[DFT-LDA] SrMgZn₂Ge₂ (strontium magnesium zinc germanide), film with its surfaces parallel to the (112̄0) planes, ≈9-Å-thick layer with the outermost Zn substituted by Ag, indices in the ordered crystal's lattice basis: work function = 3.88 eV
[DFT-LDA] Cd₂GeSe₄ (space group I4̄, No. 82), neutral Cd-on-Ge antisite, 35 atoms/cell (remark: doubtful: the moment doesn't fit the electron count, so bands are partly filled on this k-mesh): total spin moment per cell = 0.605 μ_B, largest on-site spin moment = 0.083 μ_B
[hybrid DFT (HSE06)] Pt₃Sn₄ intermetallic (space group C2/m, No. 12), (110) facet, slab thickness = 8.0 Å: calculated bandgap = 0.00 eV
[hybrid DFT (HSE06)] Lu₂ZrO₅ (lutetium zirconium oxide), film with its surfaces parallel to the (001) planes, ≈11-Å-thick layer with the outermost Lu substituted by Sc, indices in the ordered crystal's lattice basis: calculated lowest direct band-gap energy E_dir = 5.053 eV
[DFT (r2SCAN)] V4O2H7F (space group P1): crystal density = 3.145 g/cm³, mean nearest-neighbour distance = 1.799 Å, a = 4.503 Å, cell parameter along the b axis = 5.086 Å, unit cell dimension c = 6.534 Å, mean interatomic distance between fluorine and its 2 nearest neighbouring atoms = 2.014 Å
[MS-B86bl] Pd₅Au₂Ag intermetallic (space group Pbam, No. 55), neutral Ag-on-Au antisite, 32 atoms/cell: electronic DOS in a window of about ±0.4 eV centered on the Fermi energy = 1.071 states/eV per atom
[HSE03] Cd₅Se₄Te (space group I4̄, No. 82), (100) facet, slab thickness = 9.7 Å: E_vac − E_CBM = 4.31 eV
[HISS] Pt₅Cu₃ intermetallic (space group R3̄m, No. 166): electronic DOS in a window of about ±0.4 eV centered on the Fermi energy = 0.415 states/eV per atom
[DFT (PBEsol)] AgHg2GaSe3S (space group Cm): V/N = 25.7 Å³ per atom
[hybrid DFT (HSE06)] RbIn₄I₅ (rubidium indium iodide), film with its surfaces parallel to the (100) planes, film thickness ~11 Å, {310}-oriented with respect to the parent cubic axes, Li in place of the outermost In: ionization potential = 4.99 eV
[hybrid DFT (HSE06)] Cd₆STe₅ (space group P3m1, No. 156), neutral vacant Cd site (site 1 of 6), 36 atoms/cell: calculated largest spacing between adjacent energy levels near the Fermi level = 1.636 eV, calculated energy separation between the highest filled and lowest empty states = 0.000 eV, total spin moment per cell = 0.000 μ_B, largest on-site spin moment = 0.000 μ_B
[PET-OMat-S+D3(BJ) (machine-learned potential)] InCl₃ (indium chloride) (space group C2/m, No. 12): bulk modulus = 16 GPa
[HISS] CuInAl₄O₈ (copper indium aluminum oxide) (space group F4̄3m, No. 216) (remark: doubtful): calculated largest spacing between adjacent energy levels near the Fermi level = 2.615 eV
[DFT (r2SCAN)] TaSi₂C₃ (space group Cmc2₁, No. 36), (110) facet, slab thickness = 9.8 Å: surface energy σ = 2.52 J m⁻²
[rVV10] Ti₂Sn₃Se₁₀ (titanium tin selenide) (space group P1̄, No. 2), Bi dopant on a Se site (site 2 of 5), site fraction 1/20: a = 3.768 Å, cell parameter along the b axis = 9.020 Å, unit cell dimension c = 12.65 Å, atomic volume change ΔΩ/Ω_0 = 5.672 %
[hybrid DFT (HSE06)] CaBi2F8 (space group I4/mmm), (100) surface, 8.4 Å film: mean nearest-neighbour distance = 2.177 Å, vertical distance between the film's topmost and bottommost nuclei = 8.248 Å, shortest interatomic distance = 2.111 Å